With PET-OMAD-S (machine-learned potential), we obtain for Nb2TaTi3GeSi2 (No. 8) a transverse acoustic velocity vT in polycrystalline form of 3.212 km/s and a Debye characteristic temperature from elastic data of 426.2 K.
With PET-OMat-S+D3(BJ) (machine-learned potential), we obtain for SnAl2MgO6 (No. 164) (pressure: 4.5 GPa) a volume per atom of 10.8 Å3/atom.
With r2SCAN+D3(BJ), we obtain for C3H6N6O5 (No. 14) (pressure: 1.5 GPa) (remark: doubtful) a directionally averaged hole effective mass (harmonic mean) of 6.360 m_e.
Calculations on ZrLa2SrO6 (No. 148) with PBEsol yield a directionally averaged hole effective mass (harmonic mean) of 1.723 m_e.
With BEEF-vdW, we obtain for Co3Pt (P-6m2) a volume per atom of 12.6 Å3/atom.
With optPBE-vdW, we obtain for SnHgCu2Te4 (No. 121) a volume per atom of 31.8 Å3/atom.
Calculations on Cu4CoNb (No. 216) (+1.5% equibiaxial strain in (001)) with SevenNet-l3i5 (machine-learned potential) yield a volume per atom of 12.8 Å3/atom.
Calculations on Ga2ZnCoSr (No. 123) with PBEsol yield an E_f of -0.31 eV atom⁻¹.
Calculations on UCoSb (F-43m) with MACE-MPA-0 (machine-learned potential) yield a Voigt–Reuss–Hill shear modulus of 60.48 GPa, a Hill-averaged Young's modulus of 154.9 GPa, an elastic stiffness c11 of 232.1 GPa, an elastic stiffness c12 of 60.61 GPa, an elastic stiffness c44 of 47.73 GPa and a Poisson's ratio (Hill) of 0.281.
With PBEsol, we obtain for SnMgAg2S4 (No. 40) an E_f of -0.54 eV atom⁻¹.
Calculations on KYO2 (P63/mmc) (at 10 GPa) with r²SCAN yield a volume per atom of 14.6 Å3/atom.
With r2SCAN+D3(BJ), we obtain for Sn3ZrS5Te3 (No. 156) a volume per atom of 26.3 Å3/atom.
With r²SCAN, we obtain for CoRh3Ru4 (No. 6) (+1.6% equibiaxial strain in (001)) a theoretical Eg of 0.00 eV.
When ZnTe (F-43m) is measured, the density is 5.636 g/cm³ (300 K). With PBEsol, we obtain for B1 ZnTe a mass density of 7.126 g/cm3, a mean nearest-neighbour distance of 2.822 Å, an a-axis length of 5.645 Å and a shortest Zn nearest-neighbor distance of 2.822 Å.
Calculations on ZnNi2Sc (No. 123) with PET-OMat-S (machine-learned potential) yield a lowest optical phonon frequency at Γ (imaginary shown as negative) of 155.2 cm-1.
With r2SCAN+D3(BJ), we obtain for CH8N4O4S (No. 2) (pressure: 2 GPa) a volume per atom of 7.8 Å3/atom.
With RPA@r2SCAN, we obtain for ScAgSeS (No. 160) an E_f of -1.34 eV atom⁻¹.
With PBEsol, we obtain for a nanosheet of Ge3TeSeS4 (using the Sn3TeSeS4 cell parameters) (remark: doubtful) an electron effective mass of 0.32 m_e.
Calculations on LuYH2O2S2 (No. 6) with SCAN yield a directionally averaged hole effective mass (harmonic mean) of 1.001 m_e and an optical transition energy (median) of 7.260 eV.
Calculations on Cu4IrTi (No. 216) with PBEsol yield a density of electronic states g(E) within roughly 0.2 eV on either side of the Fermi level of 0.786 states/eV per atom, a Voigt–Reuss–Hill shear modulus of 73.46 GPa, a Hill-averaged Young's modulus of 196.9 GPa, an elastic stiffness c11 of 326.9 GPa, an elastic stiffness c12 of 145.2 GPa and an elastic stiffness c44 of 63.69 GPa.
With r²SCAN, we obtain for Sn2SiGeO8 (No. 119) an electron effective mass of 0.25 m_e.
Calculations on CrTa7 (No. 139) with HSE06 yield a theoretical Eg of 0.00 eV.
Calculations on Ti5Co (P4/mmm) with PET-OMat-S (machine-learned potential) yield an elastic stiffness c44 of 58.96 GPa, a Poisson's ratio (Hill) of 0.329, an aggregate compressional wave velocity VP of 5.805 km/s, a transverse acoustic velocity vT in polycrystalline form of 2.930 km/s and a Debye characteristic temperature from elastic data of 389.6 K.
Calculations on Pd5MnSb (No. 123) with MACE-MPA-0 (machine-learned potential) yield a lowest optical phonon frequency at Γ (imaginary shown as negative) of 87.56 cm-1.